compound & symmetry & system & functional & remark & result \\
\hline
molybdic anhydride-II & - & Ta_Mo, 1 out of 8 & DFT-r2SCAN & - & cell spin magnetic moment 1 μB; maximum site-projected spin moment 0.445 μB \\
manganese monoselenide & C2/m & neutral Se_Mn, +2% biaxial strain in the (112̄0) plane, 36-atom supercell & DFT-HSE06 & doubtful & cell spin magnetic moment 3 μB \\
MgCdTe₂ & R3m & Ga_Cd, 1 out of 7 & WC & doubtful & cell spin magnetic moment 0.230 μB; maximum site-projected spin moment 0.049 μB \\
Al2TeSe & - & As substituting for Se in a sheet, 1 in 9 & DFT-PBEsol & - & cell spin magnetic moment 1 μB; maximum site-projected spin moment 0.196 μB \\
NaCrSe₂ & R3̄m & Pt_Cr, doped with 14.3% platinum & LAK & - & cell spin magnetic moment 17.03 μB; maximum site-projected spin moment 3.101 μB \\
Li₃NbS₄ & P4̄3m & As_S, doped with 25% arsenic & DFT-PBE & - & cell spin magnetic moment 1 μB; maximum site-projected spin moment 0.278 μB \\
HfZrS₄ & C2/m & Nb_Hf, 1 out of 6 & DFT (LDA) & doubtful & cell spin magnetic moment 0.002 μB; maximum site-projected spin moment 0.001 μB \\
zinc monoselenide & I4̄m2 & In_Zn, biaxial ε_∥ = -1% on (001), 6.25% In & DFT-PBE & - & cell spin magnetic moment 0.926 μB; maximum site-projected spin moment 0.135 μB \\
MgCd₂ZnO₄ & Pm & neutral V_Cd (site 2 of 2), calculated in a cell of 32 atoms & vdW-DF-C09 & - & cell spin magnetic moment 1.974 μB; maximum site-projected spin moment 0.281 μB \\
InGa₃Al₂P₆ & P1 & neutral Pᵢ, calculated in a cell of 24 atoms & PBE0 & doubtful & cell spin magnetic moment 0.500 μB; maximum site-projected spin moment 0.106 μB \\
MoSe2 & - & P substituting for Se in a sheet, 4.17% P & DFT-PBEsol & doubtful: the moment doesn't fit the electron count, so bands are partly filled on this k-mesh & cell spin magnetic moment 0.774 μB; maximum site-projected spin moment 0.082 μB \\
CdMg3O4 & Pm & neutral Cd vacancy, 32-atom cell & TPSS & - & cell spin magnetic moment 2 μB; maximum site-projected spin moment 0.341 μB \\